Compound & Symmetry & Method & Bulk modulus [GPa] \\
\hline
tetragonal WVTi & P4/nmm & MACE-MPA-0 (machine-learned potential) & 166 \\
CaZrRhAl & F-43m & DFT (PBEsol) & 111 \\
CdHg5S4Se2 & P1 & r2SCAN+D3(BJ) & 28 \\
tetragonal PtIr$_2$Zr & P4/mmm & hybrid DFT (HSE06) & 287 \\
orthorhombic Al$_6$NP$_5$ & Pmm2 & PET-OMat-S (machine-learned potential) & 88 \\
monoclinic Pt$_3$Ti$_2$ & C2/m & EAM (force field) & 192 \\
MgScYAl & F-43m & PET-OMAD-S (machine-learned potential) & 55 \\
monoclinic HgMgO$_2$ & C2/c & SevenNet-l3i5 (machine-learned potential) & 91 \\